Computed values

Cu2AlInSe4 in I-4 by r²SCAN → Debye temperature from elastic constants 264.4 K
MgCdZnTe3 in P63mc by GGA-PBEsol → Debye temperature from elastic constants 179.4 K
FeCo8Se4S4 in I4/mmm by PET-OMat-S (machine-learned potential) → Debye temperature from elastic constants 370.5 K
In4NPAs2 in Cm by GGA-PBE (remark: doubtful) → Debye temperature from elastic constants 253.0 K
K4NaAgCl6 in Cmmm by PET-OMat-S (machine-learned potential) → Debye temperature from elastic constants 212.5 K
ScAl2N3 in Cc by MACE-MPA-0 (machine-learned potential) → Debye temperature from elastic constants 709.7 K
In2Al3As5 in Imm2 by PET-OMAD-S+D3(BJ) (machine-learned potential) → Debye temperature from elastic constants 290.3 K
CsK2ScV2O8 in P-3m1 by CHGNet 0.3.0 (machine-learned potential) → Debye temperature from elastic constants 334.3 K